Computed values

## rhombohedral LiAlS2 in R-3m, #166
HSE results
remark: doubtful
directionally averaged hole effective mass (harmonic mean): 0.727 m0

## monoclinic C3H9ISn in P21/m, #11
r2SCAN+D3(BJ) results
remark: doubtful
directionally averaged hole effective mass (harmonic mean): 3.206 m0

## Ba2SnTe3 in C2/c, +1.5% biaxial strain in the (001) plane, other dimensions held
r²SCAN results
remark: doubtful
directionally averaged hole effective mass (harmonic mean): 1.206 m0

## orthorhombic Cs2ZnSi in Cmcm, #63, -3% biaxial strain parallel to (001)
BEEF-vdW results
directionally averaged hole effective mass (harmonic mean): 0.577 m0
elastic strain energy: 5.761 meV per atom
mean biaxial stress (tension positive): -0.766 GPa

## monoclinic MgZn2Cl6 in C2/m, #12, -2.25% biaxial strain parallel to (001)
rVV10 results
remark: doubtful
directionally averaged hole effective mass (harmonic mean): 1.089 m0

## La2Hf2O7 in P21, on the lattice of La2Ti2O7
r²SCAN results
remark: doubtful: two programs disagree under PBEsol
directionally averaged hole effective mass (harmonic mean): 2.558 m0

## orthorhombic BaGa4O7 in Pmn21, #31, under biaxial strain of +1% in the (001) plane, other dimensions fixed
GGA-PBEsol results
remark: doubtful
directionally averaged hole effective mass (harmonic mean): 1.510 m0

## KAlSe2 in I4/mcm, +2.4% biaxial strain in the (001) plane, other dimensions held
HLE17 results
directionally averaged hole effective mass (harmonic mean): 1.710 m0
median of the optical transition energies: 6.970 eV